DFT results

[RPBE//rev-vdW-DF2] step with initial state cyclo[C(CH(CH3)2)CHCHC(CH3)(O)CHCH]* and final state cyclo[C(CH(CH3)2)CHCC(CH3)(O)CHCH]* + H* on Ru (10-15) (remark: not checked against measurements): reaction energy at infinite separation of the adsorbed species = 0.27 eV
[RPBE//rev-vdW-DF2] reaction Al(N(CH3)2)Cl* → Al(N(CH3)2)* + Cl* on Al-terminated θ-CuAl2(001) (remark: this method puts whole depositions too far uphill): reaction energy at infinite separation of the adsorbed species = 0.49 eV
[rev-vdW-DF2//r2SCAN+rVV10] clean (110) surface of molybdenum, reaction Ru(tmm)(CO)3 → Ru(tmm)(CO)3* (between the inhibitors; Ru(tmm)(CO)3 = tricarbonyl(trimethylenemethane)ruthenium) at a full inhibitor layer of ethanol (bound by EtOH → C2H5O* + ½ H2; 5.9 per nm²), less one molecule per cell,, 1.54 nm² cell (remark: not checked against measurements; the inhibitors move aside, over an unknown barrier; the reference layer relaxed to a lower form): ΔE_rxn (separated reactants → adsorbed products) = -3.34 eV
[r2SCAN+rVV10] a-Al2O3 (7.2 OH/nm²), reaction [C4H9O3P]H* + MoO2Cl2 → [C4H9O3P]MoOCl2(OH)* at a full inhibitor layer of butylphosphonic acid (bound by BuPO3H2 + OH* → PC4H10O3* + H2O; 5.4 per nm²), 1.11 nm² cell (remark: not checked against measurements; one patch of a glass that a learned potential made; the reference layer relaxed to a lower form; the slab has a lower form): ΔE_rxn (separated reactants → adsorbed products) = -0.11 eV